{"compound": "Sr3HfZrO7", "space_group": "I4mm, #107", "method": "revTPSS", "mean electron effective mass [electron masses]": 0.52}
{"compound": "ZnTiCl6", "space_group": "Fm-3m, #225", "method": "TASK", "remark": "doubtful", "mean electron effective mass [electron masses]": 2.52}
{"compound": "KNa2AsO4", "space_group": "I-42m", "method": "HSE06 hybrid DFT", "mean electron effective mass [electron masses]": 0.45}
{"compound": "GeAl2S4", "space_group": "C2/m", "method": "r2SCAN meta-GGA", "mean electron effective mass [electron masses]": 0.23}
{"compound": "Li2Al2SeS3", "space_group": "P1, #1", "system": "P1 ordering, 58% unlike pairs", "method": "BLYP", "mean electron effective mass [electron masses]": 0.31}
{"compound": "Ag2AlGaS4", "space_group": "I-42m", "method": "DFT (PBEsol)", "mean electron effective mass [electron masses]": 0.17}
{"compound": "La2AgAuO4", "space_group": "P-1, #2", "system": "under uniaxial strain of +2% in the [010] direction, other dimensions fixed", "method": "SCAN", "mean electron effective mass [electron masses]": 0.63}
{"compound": "Ca2VInAl2S8", "space_group": "P-42m, #111", "method": "r2SCAN meta-GGA", "remark": "doubtful", "mean electron effective mass [electron masses]": 1.39}
{"compound": "MgYNO", "space_group": "Pca2_1, #29", "system": "in the unit cell of MgLaNO", "method": "r2SCAN meta-GGA", "mean electron effective mass [electron masses]": 0.39}
{"compound": "As4Se2S3", "space_group": "C2/c", "system": "-1.2% uniaxial strain along [100]", "method": "r2SCAN+D3(BJ)", "mean electron effective mass [electron masses]": 0.54}
{"compound": "PbZrO3", "space_group": "Amm2", "system": "+1.5% shear strain between [100] and [010]", "method": "EV93", "mean electron effective mass [electron masses]": 0.39}
{"compound": "C10H5Cl2NO2", "space_group": "P-1", "method": "r2SCAN-L", "remark": "doubtful", "mean electron effective mass [electron masses]": 7.82}
{"compound": "C9H10As2", "space_group": "P2_1, #4", "method": "SCAN+rVV10", "remark": "doubtful", "mean electron effective mass [electron masses]": 3.10}
{"compound": "C2H16Ga9N", "space_group": "P2_1, #4", "method": "r2SCAN+D3(BJ)", "mean electron effective mass [electron masses]": 1.84}
{"compound": "C6H10INPbS2", "space_group": "P-1, #2", "method": "r2SCAN+D3(BJ)", "remark": "doubtful", "mean electron effective mass [electron masses]": 2.20}
{"compound": "scandium(III) sulfide", "space_group": "Fddd, #70", "system": "ε_[001] = -1.6%, uniaxial", "method": "DFT (PBEsol)", "remark": "doubtful", "mean electron effective mass [electron masses]": 0.40}